Simulation summary

LDA predicts that CdHgZn2S2Se2 [P3m1] (1 + 1 superlattice) has a hole conductivity effective mass (directional harmonic mean) of 0.174 m_0.

PBEsol predicts that KLiTa2O6 [R3] (remark: doubtful) has a hole conductivity effective mass (directional harmonic mean) of 1.899 m_0.

RPBE predicts that Cs2Sn2IBrCl4 [P4/mmm] (1:1 superlattice) has a hole conductivity effective mass (directional harmonic mean) of 0.086 m_0.

mBJ predicts that Ga2ScAlAs4 [Pm] (1 + 1 superlattice) (remark: doubtful) has a hole conductivity effective mass (directional harmonic mean) of 0.437 m_0.